Computed values

At the r²SCAN+rVV10 level, a top Mg atom (originally bonded to 5 F) carrying 1 py (py = pyridine) on MgF₂(110) surface (1.58 nm² cell) shows a QTAIM charge of the Mg atom of 1.79 e, a summed ligand Bader charge of 0.04 e, a Δz(Mg), outward positive of 0.19 Å, a shortest Mg-surface bond distance, d_min of 2.00 Å and a number of bonds anchoring the magnesium atom to the surface that remain of 5.
According to LDA, the perovskite modification of CaHfO₃ ((111) film at -2% biaxial strain, space group P21/c) (remark: not checked against measurements) has a calculated VBM–CBM gap of 4.34 eV.
According to rev-vdW-DF2, Rh(110) with one Rh atom 4.0 Å below the surface replaced by Sb (remark: this method missed its lab check on pure metals) has a substitution energy of Sb for Rh (Sb referenced to gas-phase SbH₃ minus 3/2 H₂, Rh to solid Rh) of -1.84 eV and an energy of segregation from the corresponding site 5.2 Å deep to this site (negative if favorable) of -0.08 eV.
According to HSE06 on r²SCAN geometries, an H atom (neighbours Ga at 1.55 Å (which has 3 O); nearest O at 2.58 and 2.84 Å) at an O vacancy holding one H (charge 0; as H on metal; the missing O was bonded to 3 Ga; nearest metals Ga at 1.7 Å, Ga at 2.0 Å, Ga at 2.1 Å, Ga at 3.4 Å and Ga at 3.6 Å) in a-InGaZnO (In:Ga:Zn = 1:3:2) (remark: not checked against measurements; a learned potential made the glass; this form is never the stable one in HSE06) has a Fermi contact term of the ¹H hyperfine interaction of 59.8 MHz, a ¹H hyperfine coupling tensor principal component (smallest in magnitude) of 52.5 MHz, an intermediate-magnitude principal value of the ¹H hyperfine tensor of 53.0 MHz and a principal value of A(¹H) with the largest magnitude of 73.7 MHz.
According to PBE0-D3(BJ) on r²SCAN+rVV10 geometries, the reaction Si-O + NH3 → Si-NH2 + H-O of one molecule with one Si-O bond in glassy SiO₂ (at one 1.63 Å bond picked as typical, with the attacked Si bonded to 4 O, and the leaving O to 2 Si at an angle of 126° to the bond) (remark: barely checked against measurements; a learned potential made the glass; probably about 0.2 eV too low, to judge by coupled cluster on molecules) has an energy of the transition state with respect to the separated reactants (free molecule and glass) of 1.73 eV.
At the HSE06 on r²SCAN geometries level, an O atom (bonded to 3 In and 1 Ga; 3.70 Å from the defect) at interstitial H (charge +1; as a hydroxyl; nearest metals Ga at 2.4 Å, Ga at 2.5 Å, In at 2.5 Å, In at 2.6 Å and Ga at 3.1 Å) in amorphous indium gallium oxide with an atomic In:Ga ratio of 1:1 (remark: such values missed their lab check; a learned potential made the glass) shows a ¹⁷O quadrupolar coupling constant C_Q of 1.94 MHz.
According to r²SCAN ΔSCF on r²SCAN+rVV10 geometries, a C atom (bonded to H, 2 C and Ru; C-C 1.44 to 1.46 Å, C-Ru 2.12 Å; one of 2 alike) of intact adsorbed Ru(EtCp)2 on clean RuAl(110) (coverage 1.00 per nm²) (remark: its lab check passed, but had no case like this; partly dissociated, with a bond stretched by over 18%; at best metastable, as a reacted form is lower) has a C 1s BE (vs. E_F, one-point calibration to experiment) of 284.12 eV.
According to LAK on r²SCAN geometries, β-Ga₂O₃:Ti (C2/m, [Ti] = 9.5×10²⁰ cm⁻³, on 2.5% of Ga sites) (periodic array of neutral dopants, site beside 6 O, at the undoped r2SCAN lattice, no spin-orbit coupling) (remark: not checked against measurements; dopant states pin the Fermi level, so the carrier count is an estimate) has a doping-induced shift of the lowest sublevel of the split conduction band edge (majority spin) of 0.059 eV, a spectral weight of the lowest majority-spin level of the split conduction band minimum of 85 %, a doping-induced shift of the second-lowest sublevel of the split conduction band edge (majority spin) of 0.167 eV and a spectral weight of the second-lowest level into which the conduction band edge splits (majority spin) of 13 %.
According to PBEsol, the band of the bend of OH bonded to Hf (one mode per cell) at the reacting site before the step OH* + CF3COOH → O2CCF3* + H2O on hydroxylated m-HfO₂(-111) surface (OH coverage: 2.3 nm⁻² terminal, 2.3 nm⁻² bridging) (1.3 nm² cell) (remark: not checked against measurements) has an integrated IR absorption intensity per cell, polarised along the surface normal of 18 km/mol.
According to G₀W₀@r²SCAN + r²SCAN+rVV10 relaxation energies, interstitial Ta in 1T-HfS2 [P-3m1] (remark: a lower state may be missing; not converged with the cell's size; spin-orbit coupling matters here, and is left out; less sure for a partly filled d or f shell; an unsure finite-size correction; a charge may not be stable; not checked against measurements) has an ε(+5/+4) − E_v of 0.51 eV.
At the ωB97M(2)//PBE0-D3(BJ) level, the gas-phase reaction TaF5 + H2S → TaF4(SH) + HF (remark: not checked against measurements; the saddle lies below the separated products; the barrier from the reactants' complex may be much higher) shows an enthalpy of activation, ΔH‡, at T = 298 K for a single step, with separated reactants as the zero of enthalpy of 34.9 kJ mol⁻¹.
According to r²SCAN+rVV10, Co-doped monoclinic HfO₂ (P21/c) with Co on 3.12% of cation sites and charge-compensating vacancies on 1.56% of O sites (stress-free, one quasi-random Hf31CoO63 cell) (remark: not checked against measurements) has a shortest edge length of the pseudo-cubic unit cell of 5.096 Å, a b_pc (a_pc ≤ b_pc ≤ c_pc) of 5.171 Å and a longest edge of the pseudocubic cell of 5.265 Å.
According to r²SCAN-D4//PBE0-D3(BJ), the gas-phase reaction SiCl2(CH3)2 → SiCl(CH2)(CH3) + HCl (remark: the same calculation in ωB97M-V missed its lab check on main-group barriers; the saddle lies below the separated products) has a ΔH‡(298 K), single step of 306.5 kJ mol⁻¹.
According to ωB97M-V/C-PCM//B3LYP-D4, the aqueous cleavage of the Si-N bond of Si(NHSiH3)(OSiH3)(OH)-NHSiH3 (a cluster model of silicon oxynitride) by F⁻ (3 further explicit waters, etchant at 1 mol/L, associative path) (remark: this method missed its lab check; the change with temperature is unreliable; ωB97M-V's Si-N barriers are far below those from measured etch rates) has a log₁₀(k_TST/s⁻¹) per bond (80 °C, [etchant] = 1 M) of 1.6.
At the HSE06 level, a Ta interstitial defect in beta-Si₃N₄ (charge -2, spin 1/2, about C1 symmetry, nucleus: Si with 4 N at 1.83 to 1.93 Å, 2.85 Å from the atom with the most spin) (remark: a lower, rearranged state exists; the isotropic part lacks core polarization) shows a weakest principal silicon-29 hyperfine coupling of 37.4 MHz, an intermediate-magnitude principal value of the ²⁹Si hyperfine tensor of 39.3 MHz and a ²⁹Si HF tensor principal value A_ii (largest in magnitude) of 42.8 MHz.
At the rev-vdW-DF2 level, the reaction Ru(cymene)(chd)* + O* → Ru(chd)* + cyclo[C(CH(CH3)2)CH(O)CHC(CH3)CHCH]* on Ru(0001) (chd: 1,3-cyclohexadiene, cymene: p-cymene) (remark: this method puts whole depositions too far uphill) shows an energy of reaction with all species adsorbed separately of -1.17 eV.
At the harmonic transition-state theory on r²SCAN+rVV10//rev-vdW-DF2 level, the surface step C₂H₆(ads) → C₂H₅(ads) + H(ads) on CsCl-structured RuSi(110) with mixed Ru/Si termination (remark: the same calculation in rev-vdW-DF2 missed its lab check on barriers) shows a lg(k_fwd/s⁻¹) at 200 °C of 1.9, a lg(k_fwd/s⁻¹) at 300 °C of 3.6, a lg(k_fwd/s⁻¹) at 400 °C of 4.8, a log10 of the backward rate constant in site⁻¹ s⁻¹ at 300 °C and unit coverages of 8.9 and a log10 of the reaction probability per gas-surface collision at 300 °C of -8.1.
According to r²SCAN + SOC, Lu₃Ni₇B₂ [P6₃/mmc] (r2SCAN structure) has a mean Fermi velocity v_F of 3.16 ×10⁵ m/s.
According to r²SCAN-D4/SMD//B3LYP-D4, the aqueous cleavage of the Ti-N bond of Ti(OOH)(OH)2-NHTi(OH)3 (a cluster model of titanium nitride in peroxide) by F⁻ (3 further explicit waters, etchant at 1 mol/L, a path on which the metal first binds the new group) (remark: this method missed its lab check; the metal has fewer neighbors than in many solids, so may react far more easily than its film; the metal may hold too few waters; ωB97M-V's barriers on metals are below measured ones; forms with a further bridge, which can be much lower, were left out) has a ΔG‡ at 25 °C (maximum rise in G from the reactants or any prior minimum) of 27.8 kJ mol⁻¹ and a log₁₀(k_TST/s⁻¹) per bond (25 °C, [etchant] = 1 M) of 7.9.
At the PBEsol on HSE06 geometries level, Si incorporated on the Al sublattice next to an O vacancy defect in sapphire (Al₂O₃) (charge -2, spin 1/2, about C1 symmetry, nucleus: O with 4 Al at 1.84 to 2.16 Å, 3.29 Å from the atom with the most spin) shows an isotropic ¹⁷O hyperfine constant A_iso of -31.0 MHz, a ¹⁷O anisotropic hfi parameter (A∥ − a)/2 of -2.76 MHz, a ¹⁷O C_Q of 2.13 MHz and a Voronoi spin population of the atom of 0.028 electrons.
At the HSE06//r²SCAN+rVV10 level, hydroxylated MgO(111), with 13.1 bridging OH per nm², after replacing 9.8 OH per nm² by Cl (0.92 nm² cell) (remark: a rebuilt layer, which a real surface needn't reach; this coverage is unstable against its neighbours, or a lower structure was missed) shows an E_HOMO of the slab's top half (vs. vacuum level) of -8.24 eV.
At the r2SCAN level, Ag incorporated on the Ti sublattice in TiN [Fm-3m] shows a partial charge on silver from Bader analysis of 0.55 e, a local magnetic moment on Ag of 0.0 μB, a defect relaxation volume of 6.1 Å³ and a minimum Ag-N distance of 2.28 Å.
At the RPBE//r²SCAN+rVV10 level, the reaction Al* + 3 F* + HCl(g) → Al vacancy + AlF2Cl(g) + HF(g) at a top Al atom (originally bonded to 5 F) on fivefold-coordinated site on the α-AlF₃ (01-12) surface (1.92 nm² cell) (remark: r2SCAN+rVV10 missed its lab check on which materials etch) shows a net reaction energy per atom removed of 3.43 eV.
According to r²SCAN+rVV10, SiH3Cl adsorbed on (110) face of silicon in which every outermost atom carries one hydrogen atom (1.25 nm² cell) has a shortest adsorbate–surface Si–H distance (Si of the adsorbate, H of the surface) of 2.99 Å.